First-principles data

B5InP2Sb4 [P3m1] by r²SCAN → density of states within about 0.4 eV of the Fermi level 0.069 states/eV per atom
Au-In-Sn compound Au9InSn2 [P2] by WC → density of states within about 0.4 eV of the Fermi level 0.293 states/eV per atom
Rh-Co compound RhCo3 [P-6m2], at 20 GPa by LAK → density of states within about 0.4 eV of the Fermi level 0.773 states/eV per atom, largest spin moment on one atom 1.884 μB
TaNb5N6 (tantalum niobium nitride) [P-62m], +1.6% (0001) biaxial strain by LDA → density of states within about 0.4 eV of the Fermi level 0.233 states/eV per atom, energy relative to the unstrained cell 11.80 meV/atom, mean in-plane stress, positive in tension 11.25 GPa
Be-Mn-Au-Hg compound Be3MnAu3Hg [R3], +3% (0001) biaxial strain by GGA-PBE → density of states within about 0.4 eV of the Fermi level 0.344 states/eV per atom, largest spin moment on one atom 3.776 μB
Sn4S5Se3 [P3m1], on the lattice of Mo4S5Se3 by PBE+D3(BJ) → density of states within about 0.4 eV of the Fermi level 0.509 states/eV per atom
W3ReO12 (tungsten rhenium oxide) [P4/mmm] by GGA-PBEsol (remark: doubtful) → density of states within about 0.4 eV of the Fermi level 0.116 states/eV per atom
SnSi11 (tin silicide) [P3m1], with the lattice vectors of GeSi11 by GFN1-xTB (tight binding) → density of states within about 0.4 eV of the Fermi level 0.104 states/eV per atom
Ta3Nb5N8 (tantalum niobium nitride) [P3m1] by GGA-PBE → density of states within about 0.4 eV of the Fermi level 0.105 states/eV per atom
Al3V2As3 (aluminum vanadium arsenide) [R32], collinear AFM, moments changing sign from one (10-10) plane to the next by GGA-PBEsol → density of states within about 0.4 eV of the Fermi level 0.569 states/eV per atom, largest spin moment on one atom 0.001 μB, energy relative to the ferromagnetic start -67.72 meV per V atom
WMo7N8 (tungsten molybdenum nitride) [P2/m], +1% (100) biaxial strain by GGA-PBE → density of states within about 0.4 eV of the Fermi level 0.496 states/eV per atom, energy relative to the unstrained cell 4.441 meV/atom, mean in-plane stress, positive in tension 7.184 GPa
niobium(IV) carbide [P63mc] by r²SCAN → density of states within about 0.4 eV of the Fermi level 0.483 states/eV per atom
GeP7Zr4 [Pm] by LDA → density of states within about 0.4 eV of the Fermi level 0.201 states/eV per atom
CuIn2Al3O8 [Cm], +0.8% biaxial strain in the (001) plane by LDA → density of states within about 0.4 eV of the Fermi level 0.112 states/eV per atom, largest spin moment on one atom 0.065 μB
In2PTe [P4mm], at 1 GPa by r²SCAN → density of states within about 0.4 eV of the Fermi level 0.180 states/eV per atom
Ir-Ag-Cu-Al compound IrAgCuAl9 [P4mm], +2.25% (001) biaxial strain by GGA-PBEsol → density of states within about 0.4 eV of the Fermi level 0.354 states/eV per atom, mean in-plane stress, positive in tension 3.897 GPa
CNTi2 [Cmmm], strained +3.6% in shear between [001] and [100] by GGA-PBEsol → density of states within about 0.4 eV of the Fermi level 0.312 states/eV per atom, energy relative to the unstrained cell 7.533 meV/atom, shear stress 7.058 GPa
CoAg2Al [P3m1], spins alternating (0001) planes by GGA-PBEsol → density of states within about 0.4 eV of the Fermi level 0.679 states/eV per atom, largest spin moment on one atom 1.268 μB
Hf8C3N3 [Cm], Cm order with 67% unlike pairs by r²SCAN → density of states within about 0.4 eV of the Fermi level 0.405 states/eV per atom, energy relative to the C2/m order with 33% unlike pairs -21.16 meV/atom
HfWTi2O8 [Pm], -0.5% biaxial strain in the (001) plane by vdW-DF-C09 (remark: doubtful) → density of states within about 0.4 eV of the Fermi level 0.404 states/eV per atom
Re2SSe7W2 [P3m1], with the lattice vectors of W2Sn2SSe7 by revPBE → density of states within about 0.4 eV of the Fermi level 0.367 states/eV per atom
ScTaInC [P-6m2] by GGA-PBE → density of states within about 0.4 eV of the Fermi level 0.363 states/eV per atom
YMn3Nb3Ge6 (yttrium manganese niobium germanide) [P6mm], +0.8% (0001) biaxial strain by r²SCAN → density of states within about 0.4 eV of the Fermi level 0.520 states/eV per atom, spin polarisation near the Fermi level -0.52 %, largest spin moment on one atom 2.687 μB
Mo3Se4Te4Ti [P3m1], +2% (0001) biaxial strain, out-of-plane dimension fixed by PBE+rVV10L → density of states within about 0.4 eV of the Fermi level 0.332 states/eV per atom